Ge7Si5 (C2, no. 5)
functional: GFN1-xTB (tight binding)
remark: without LO-TO splitting
highest optical phonon frequency at Γ: 397 cm-1

S2SnZn (P-6m2, no. 187)
functional: rVV10
remark: without LO-TO splitting
highest optical phonon frequency at Γ: 345 cm-1